compound	space group	system	method	ΘD (elastic) [K]
delafossite InCuO2	-	-	PET-OMAD-S (machine-learned potential)	316.9
NiAl	P-6m2	-	PBEsol	524.7
HfGeN2	R3m, #160	-	PBEsol	330.7
ordered ZnS0.5Te0.5	P3m1, #156	-3% biaxial strain in the (0001) plane	PBEsol	264.6
MoHfC2	P-3m1, #164	-	PBEsol	559.4
ordered Si0.5Sn0.5	P-6m2, #187	-1.6% biaxial strain in the (0001) plane	PBEsol	309.4
ZrCO4	I41/amd, #141	-	LDA	773.2
ordered Sn0.5Ge0.25Si0.25	P-4m2, #115	-	LDA	308.1